Calculated properties

r2SCAN on r2SCAN+rVV10 geometries predicts that a surface Cu atom (bonded to H and 9 Cu; 0.1 Å above the adsorbate-free surface's top heavy atom; one of 3 alike) beside the adsorbed product of the step aniline → NHPh* + H* (aniline dissociates at a bond to H) on pristine copper (111) substrate (coverage 1.14 × 10¹⁴ cm⁻²) (remark: the product may have lower forms) has a Bader charge of Cu (ground state) of 0.06 e, a Bader charge of Cu (with the core hole, counting its charge) of 0.55 e and a range of the initial-state Cu 2p3/2 shifts over the like atoms (highest less lowest) of 0.06 eV.
harmonic transition-state theory on RPBE//rev-vdW-DF2 gives the reaction SiHF2* → SiF2* + H* on Si-terminated C54-TiSi2(111) a log10 of the forward rate constant in s⁻¹ (200 °C) of 10.5, a log10 of the forward rate constant in s⁻¹ (300 °C) of 10.8, a log10 of the forward rate constant in s⁻¹ (400 °C) of 11.0 and a log10 of the backward rate constant in s⁻¹ (300 °C, per site at unit coverages) of 10.3.
r2SCAN-D4/SMD//B3LYP-D4 predicts that H2SO4-promoted Si–O hydrolysis in water of Si(CH3)3-OSiH3 (a cluster model of low-k organosilicate glass) (microsolvated by 3 additional waters, 1 M etchant with its components preassociated, direct no-adduct channel other than the lowest identified) (remark: this method missed its lab check) has a Gibbs energy barrier at 25 °C (largest rise from the reactants or any minimum reached first) of 99.3 kJ/mol.
r²SCAN predicts that a freestanding 1.21-nm-thick (110)-oriented thin film of Rh (Fm-3m) (9 atomic planes, ordered array of 9.8 Cl adatoms per nm² on the upper surface, at 300 K, current flow in the [1-10] direction, resolved by projecting onto atom-centered spheres) (remark: magnetic here, unlike the bulk, perhaps spuriously; functionals differ widely on its moments; the adsorbed atoms are so close that they probably repel and overlap) has a share of the ballistic conductance (layer 6 from the top) of 10.8 %, a share of the ballistic conductance (layer 7 from the top) of 9.8 %, a share of the ballistic conductance (layer 8 from the top) of 10.8 % and a share of the ballistic conductance (layer 9 from the top) of 11.5 %.
LDA predicts that antipolar orthorhombic (Pbca) ZrO2 with Sc on 6.25% of the cation sites and compensating vacancies on 1.56% of the O sites (clamped to the polar phase's (111) plane at +1% biaxial strain, in its own lowest orientation, one quasi-random Zr30Sc2O63 cell) (remark: not checked against measurements) has a shortest edge of the pseudocubic cell of 5.012 Å, a middle edge of the pseudocubic cell of 5.069 Å and a longest edge of the pseudocubic cell of 5.216 Å.
ωB97M-V without VV10//ωB97X-D3(BJ) predicts that gaseous SiHMe2 (name: hydridodimethylsilicon) (remark: not checked against measurements) has a mean static electronic polarizability of 8.84 Å³.
PBEsol ΔSCF on HSE06 geometries gives an O atom (bonded to 3 Al at 1.80 to 1.87 Å; 2.7 Å from the defect's centre; 4.6 Å into the amorphous Al2O3 from the interface) at an O vacancy (charge +2; 4.4 Å into the amorphous Al2O3 from the interface) in a stack of bilayer of a-Al2O3 on top of a-SiO2 (remark: atoms' shifts narrowly missed their lab check; one small model of the interface; includes a wider rearrangement of the stack) a core-level O 1s binding-energy shift (relative to the same atom without the defect) of 2.80 eV, an initial-state part of the O 1s shift (relative to the same atom without the defect) of 2.85 eV and a final-state (screening) part of the O 1s shift (relative to the same atom without the defect) of -0.05 eV.
BEEF-vdW on rev-vdW-DF2 geometries gives an ordered monolayer of the phosphonic acid C6H6F9O3P (R-PO(OH)2 → RPO3H* + H*, R = 1H,1H,2H,2H-perfluorohexyl, H* on a surface anion) on Al2O3(0001) (α phase, clean surface) (remark: not checked against measurements; a small difference, which magnifies errors; at one density or more, protons moved, so the layer isn't quite the equation's product; at one density or more, includes a rearrangement of the surface) a reaction energy per added molecule (on going from 2.04 to 2.56 per nm², negative if favourable) of -4.3 eV and a reaction energy per added molecule (on going from 2.56 to 3.41 per nm², negative if favourable) of -2.1 eV.
harmonic transition-state theory on r2SCAN+rVV10//rev-vdW-DF2 predicts that the elementary step AlHF2* → AlHF* + F* at the Al/Co-terminated (110) surface of CoAl (remark: the same calculation in rev-vdW-DF2 missed its lab check on barriers; the slab's lower magnetic state isn't used) has a log10 of the forward rate constant in s⁻¹ (200 °C) of 6.5, a log10 of the forward rate constant in s⁻¹ (300 °C) of 7.6, a log10 of the forward rate constant in s⁻¹ (400 °C) of 8.5, a log10 of the backward rate constant in s⁻¹ (300 °C, per site at unit coverages) of 11.9 and a log10 of the reaction probability per collision from the gas (300 °C) of 0.0.
ωB97M-V//ωB97X-D3(BJ) predicts that the gas-phase dissociation nPrNH2 → C2H5 + CH2NH2 (parent molecule: propylamine) (remark: not checked against measurements) has a bond dissociation energy at 0 K of 3.40 eV.
r²SCAN gives Sc-substituted wurtzite AlN (16.7% cation-site substitution) ((0001) film, +3% biaxial strain, one Al40Sc8N48 SQS, single-domain) (remark: not checked against measurements) a piezoelectric constant e33 of 2.78 C/m², a piezoelectric constant e31 of -0.53 C/m², a piezoelectric constant e15 of -0.08 C/m² and a piezoelectric constant e31,f of a clamped film of -2.09 C/m².
harmonic transition-state theory on r2SCAN+rVV10//rev-vdW-DF2 gives the reaction Al(C2H5)2* → Al(C2H5)* + C2H5* on Al-terminated θ-CuAl2(001) (remark: the same calculation in rev-vdW-DF2 missed its lab check on barriers) a log10 of the forward rate constant in s⁻¹ (200 °C) of 10.9, a log10 of the forward rate constant in s⁻¹ (300 °C) of 11.2, a log10 of the forward rate constant in s⁻¹ (400 °C) of 11.4 and a log10 of the backward rate constant in s⁻¹ (300 °C, per site at unit coverages) of 9.5.
ωB97M-V/SMD//B3LYP-D4 gives the intermediate in the aqueous cleavage of the Ge-H bond of GeH(GeH3)2-H (a cluster model of germanium) by OH⁻ (4 further explicit waters, etchant at 1 mol/L, direct path with no adduct; at this point: with the bond broken and a new group on the center) an intrinsic atomic orbital charge on the central Ge of 0.57 e, an intrinsic atomic orbital charge on the leaving H of -0.54 e and a Ge-O Wiberg bond order (new bond) of 0.75.
PBEsol ΔSCF on r2SCAN+rVV10 geometries gives a C atom (in C14H17Ru; bonded to H and 2 C, and to 2 Ru of the surface) of reacted Ru(EtCp)2 (split into C14H17Ru (on Al and Ru) and H (on Ru)) on bare RuAl(110) (coverage 1.00 per nm²) (remark: its lab check passed, but had no case like this; other products may be lower) a core-level C 1s binding energy (from the Fermi level, calibrated to one measured line) of 284.81 eV.
r2SCAN on r2SCAN+rVV10 geometries predicts that a Hf atom (bonded to 10 C and 2 Cl, and to 2 Mo of the surface) of intact adsorbed HfCp2Cl2 on pristine molybdenum (110) substrate (coverage 0.89 × 10¹⁴ cm⁻²) (remark: at best metastable, as a reacted form is lower) has a Bader charge of Hf (ground state) of 1.91 e, a Bader charge of Hf (with the core hole, counting its charge) of 1.55 e and an adsorbate's gain of Bader electrons with the core hole (which overstates the charge transfer) of 1.09.
harmonic transition-state theory on rev-vdW-DF2 gives Al(acac)I* + I* formation from Al(acac)I2* at the Al/Rh-terminated (110) facet of RhAl (acac: acetylacetonate) (remark: this method missed its lab check on barriers; a pose with a barely broken bond is lower; the barrier may be too low, as DFT didn't follow the whole path) a log10 of the backward rate constant in s⁻¹ (300 °C, per site at unit coverages) of 10.8.
r2SCAN+rVV10 predicts that an unsupported (011) nanosheet comprising 8 cationic layers of orthorhombic Pca21-ZrO2 (c as the polar axis, biaxial strain of +1.5%, OH⁻/H⁺ adsorbed on the positive/negative polar surfaces, 1 each per 39 Å²) (remark: not checked against measurements) has a change from the bulk in the spacing between cation layers 7 and 8 (counted from the polarization's positive face) of -11.5 %.
ωB97X-D3(BJ) predicts that gaseous AsH2(OMe) (name: methoxyarsine) has a As-H distance (center to ligand) of 1.531 Å, a As-O distance of 1.782 Å, a H-As-H angle of 91 degrees and a H-As-O angle of 98 degrees.
GGA-PBEsol gives atomic site-swapping disorder in Ni2Al3 (P-3m1) (long-range order parameter S = 0.75, with 1 fully ordered and 0 fully disordered) a density of states at the Fermi level of 0.35 states/(eV atom) and an energy above the perfect crystal of 0.153 eV/atom.
transition-state theory on r2SCAN+rVV10 gives the reaction Si-H* + HfI4 → Si-HfI3* + HI on H-terminated Si(100)-(2×1), one H per surface dimer atom (cell footprint 1.18 nm², gas pressure set to 10 Pa) (remark: this method missed its lab check on sticking probabilities; with estimated vibrations) a log10 of the prefactor of the reaction from the adsorbed state in s⁻¹ (250 °C) of 12.1 and a log10 of the rate constant of the reaction from the adsorbed state in s⁻¹ (250 °C) of -4.1.
RPBE gives an As dangling bond (backed by two Ga and one As) near the interface of Al2O3 on As-terminated GaAs(001) (1.6 Å into the GaAs from interface 2, the lower As-terminated (001) face of GaAs against Al2O3, total charge 0, reaction: As-H → bare As + H in a nearby bond) (remark: one path at one site in one model; a route with other bond changes is lower; the bonds that change differ from those named; not checked against measurements) a forward barrier of 1.01 eV and a reverse barrier of 1.42 eV.
r²SCAN gives an O atom (bonded to 3 Ga; 3.11 Å from the defect) at an O vacancy (charge +2; the missing O was bonded to 1 Ga and 2 Zn; nearest metals Ga at 1.9 Å, Zn at 2.9 Å, Ga at 2.9 Å, Zn at 3.0 Å and Zn at 3.1 Å) in amorphous Ga-Zn oxide (Ga:Zn = 2:1) (remark: such values missed their lab check; a learned potential made the glass; the sign means little, as η is near 1) a quadrupole coupling C_Q of ¹⁷O of 4.44 MHz and a field-gradient asymmetry η of 0.90.
HSE predicts that a Ga dangling bond (backed by three As) near the interface of Al2O3 on In0.5Ga0.5As(110) (0.8 Å into the In0.5Ga0.5As from interface 2, the lower (110) face of In0.5Ga0.5As against Al2O3) (remark: one site in one model) has a net spin moment (charge state 0) of 1 μB, a length of the Ga atom's shortest bond, to As (charge state 0) of 2.503 Å, an intrinsic atomic orbital (IAO) charge of the Ga atom (charge state 0) of 0.01 e and a largest Hirshfeld spin of one atom, on Ga (charge state 0) of 0.40 μB.
PBE0-D3(BJ)//ωB97X-D3(BJ) predicts that the dissociative attachment process e + NbOCl → Cl⁻ + NbO in the gas phase (remark: not checked against measurements) has a thermochemical threshold energy at 0 K of 0.89 eV.